First-principles data

Task: estimate the r2SCAN+rVV10 on rescaled rev-vdW-DF2 geometries result for the atomic H adsorbate on the Nb(110) slab (1.6 H atoms/nm², most stable site) (remark: the same calculation in rev-vdW-DF2 missed its lab check on pure metals).
Answer: adsorption energy (H taken from gaseous ½ H2, negative if exothermic) -1.05 eV

Q: What does RPBE//r2SCAN+rVV10 give for trimethoxy(phenyl)silane adsorbed on pristine Mo(110) (1.12 nm² cell) (remark: not checked against measurements; crowded by its periodic images)?
A: The molecular adsorption energy (negative if bound) is -1.16 eV.

Task: estimate the r2SCAN result for an In atom (bonded to 6 O; to 5 O without the defect; 3.49 Å from the defect) at interstitial H (charge -1; as a hydroxyl; nearest metals Zn at 2.3 Å, In at 2.5 Å, In at 2.6 Å, In at 2.6 Å and In at 2.8 Å) in non-crystalline In–Ga–Zn oxide with [In]:[Ga]:[Zn] = 4:1:1 (remark: such values missed their lab check, which had only other elements; a learned potential made the glass; it may ionize in a larger cell; metals trap two of the electrons, and in HSE06 such forms are almost never as stable as charge +1).
Answer: quadrupole coupling C_Q of ¹¹⁵In 271 MHz and field-gradient asymmetry η 0.41

Task: estimate the PW6B95-D3(BJ)//ωB97X-D3(BJ) result for the gas-phase oxygen atom transfer (OAT) reaction of WOF4 with CO forming WF4 and CO2 (remark: the same calculation in ωB97M-V missed its lab check on transition metals' reaction enthalpies).
Answer: reaction enthalpy at 298 K 133.0 kJ/mol

Task: estimate the ωB97X-D3(BJ) result for gaseous SbHBr2⁺ (doublet, rearranged, cation of: dibromohydridoantimony).
Answer: Hirshfeld charge on the Sb atom 0.56 e, Hirshfeld charge on the H atom 0.17 e, least positive Hirshfeld charge on one Br atom 0.03 e, most positive Hirshfeld charge on one Br atom 0.24 e, Hirshfeld spin population on the Sb atom 0.84 and Hirshfeld spin population on the H atom 0.01

Task: estimate the scalar-relativistic MP2 result for the isolated neutral N–V diatomic system (lowest electronic state found, relative to the separate atoms) (remark: not checked against measurements).
Answer: interaction energy (0.1 Å apart) 11618.8 eV, interaction energy (0.125 Å apart) 8128.1 eV, interaction energy (0.15 Å apart) 5957.1 eV, interaction energy (0.2 Å apart) 3453.4 eV, interaction energy (0.25 Å apart) 2143.9 eV and interaction energy (0.3 Å apart) 1412.0 eV

Q: What does LAK on r2SCAN geometries give for an O atom (bonded to 2 Ga and 1 Zn; 3.16 Å from the defect) at interstitial H (charge -1; as H on metal; nearest metals Zn at 1.7 Å, Zn at 1.8 Å, Zn at 2.9 Å, In at 3.0 Å and Ga at 3.6 Å) in low-density a-InGaZnO4 model with ρ = 5.24 g·cm⁻³ (remark: such values missed their lab check; a learned potential made the glass; usually not the lowest form at this charge; includes a lasting rearrangement of the glass)?
A: The quadrupole coupling C_Q of ¹⁷O is 4.85 MHz.

Q: What does HSE06 give for a W-for-Hf substitution in HZO (HfZrO4) (space group Pc, No. 7) (an ordered alloy, in its lowest form at each charge) (remark: the supercell may bias an open shell's anisotropy; it may have changed its form; not checked against measurements)?
A: The change in formation energy at +2% biaxial strain in the (001) plane (charge +1, Fermi level at the valence band top) is 50 meV.

Task: estimate the r2SCAN+rVV10 result for wurtzite AlN with 25% Mg and 12.5% V on the cation sublattice (stress-free, one quasi-random Al30Mg12V6N48 cell) (remark: not checked against measurements).
Answer: lattice constant a 3.179 Å and lattice constant c 5.022 Å

Q: What does HSE06 on r2SCAN geometries give for a Zn atom (bonded to 5 O at 2.02 to 2.24 Å) in non-crystalline In–Ga–Zn oxide with [In]:[Ga]:[Zn] = 5:1:6 (defect-free, quenched sample 2) (remark: such values missed their lab check; a learned potential made the glass)?
A: The quadrupole coupling C_Q of ⁶⁷Zn is 17.2 MHz.

Task: estimate the r2SCAN+rVV10 result for the band of the O-H stretch of OH bonded to Hf (one mode per cell) at the reacting site before the step O-H* + Hf(OMe)4 → O-Hf(OMe)3* + MeOH on hydroxylated monoclinic HfO2(-111), with 2.3 terminal OH and 2.3 bridging OH per nm² (1.3 nm² cell) (remark: not checked against measurements).
Answer: infrared intensity (per cell, field normal to the surface) 13 km/mol

Task: estimate the r2SCAN with spin–orbit coupling + Boltzmann transport with a constant mean free path result for NaHg (space group Cmcm, No. 63) (r2SCAN structure, axes c < a < b) (remark: the same calculation in r2SCAN missed its lab check; so anisotropic that a polycrystal's value can lie far from the mean).
Answer: apparent carrier density from the size of the mean Hall coefficient at 295 K 2.71 ×10²² cm⁻³ and Hall mobility at 295 K per nm of mean free path 1.11 cm²/(V s)